DFT results

We ran r²SCAN+rVV10 on the etch step *ZnF + HF(g) → *ZnF-F + H (on 1 O) (HF splitting its H-F bond; once the site has reacted with 1 HF) on clean a-InGaZnO₄ surface (at a site with one Zn that starts bonded to F at 1.96, O at 1.96, O at 1.98 and O at 2.04 Å, 1.16 nm² cell) (remark: not checked against measurements; no saddle was found; one patch of a glass that a learned potential made; the barrier from the intact adsorbed state is unknown; the reference surface relaxed to a lower form) and found that its forward barrier from the starting geometry of the path is 0.00 eV.
When Si on N's site next to a vacancy of N in β-Si3N4 (space group P63/m) (on the N site with 3 Si neighbours at a mean 1.73 Å and the N site with 3 Si neighbours at a mean 1.74 Å, net spin 0 μB at charge 0 and 1 μB at charge -1, in a metastable form at charge -1) is calculated with DD-r²SCAN (remark: one charge is never the lowest (negative U)), the configuration coordinate displacement ΔQ for the 0/-1 transition is 1.66 amu^½ Å and the maximum atomic displacement between charge states 0 and -1 is 0.18 Å.
We ran transition-state theory on ωB97M-V//r²SCAN+rVV10 on bis(ethylcyclopentadienyl)ruthenium adsorbed on a full inhibitor layer of (dimethylamino)trimethylsilane (bound by SiMe3(NMe2) → SiC4H12N* + CH3*; 0.9 per nm²) on bare amorphous Al2O3 (1.11 nm² cell, gas at 10 Pa) (remark: not checked against measurements; one patch of a glass that a learned potential made; with estimated vibrations) and found that its log10 θeq of the intact molecule at 250 °C, neglecting reactions is -1.8.
When HfO₂ in the polar orthorhombic (Pca2₁) phase with anion-site N (6.25%) and compensating vacancies on 3.12% of the O sites (homogeneous switching via polar/spacer layer exchange, stress-free Hf₃₂O₅₈N₄ cell) is calculated with PBEsol (remark: not checked against measurements), the polarisation switching barrier is 55.7 meV per formula unit, the ΔE between final and initial polarization states, E_final − E_initial, with dopants kept on their original sites is 35.9 meV per formula unit and the c-axis spontaneous polarization, half the polarization change on switching is 47.6 μC/cm².